First-principles data

| crystal | system | method | remark | base-10 logarithm of the forward reaction rate constant in s⁻¹ at 200 °C | base-10 logarithm of the forward reaction rate constant in s⁻¹ at 300 °C | base-10 logarithm of the forward reaction rate constant in s⁻¹ at 400 °C |
|---|---|---|---|---|---|---|
| Si$_2$H$_6$* → SiH$_3$SiH$_2$* + H* on Si-terminated C54-TiSi$_2$(111) with 8.8 Br/nm² preadsorbed | supercell area of 1.36 nm² | harmonic transition-state theory on rev-vdW-DF2 | this method missed its lab check on clean surfaces' barriers; the surface itself rearranges; the layer has a lower arrangement that the search missed; the search may have missed a lower arrangement of the layer; may include a further rebuilding of the surface; the layer is metastable | -3.0 | -0.5 | 1.3 |